Computed values

When AlAs$_3$Ga$_3$P in Pmm2, orthorhombic is calculated with r2SCAN meta-GGA (remark: doubtful), the average electron effective mass is 0.11 m_0.
When a Re-on-S substitution (site 1 of 3) in V5S8 (pentavanadium octasulfide) in C2/m, monoclinic (site fraction 1/16) is calculated with DFT (PBEsol) (remark: doubtful: the moment doesn't fit the electron count, so bands are partly filled on this k-mesh), the density of states within about 0.4 eV of the Fermi energy is 0.677 states/eV per atom, the DOS spin polarization near E$_F$ is 8.58 %, the total spin magnetic moment of the cell is 1.717 μB and the max. atomic spin moment m$_s$ is 1.314 μB.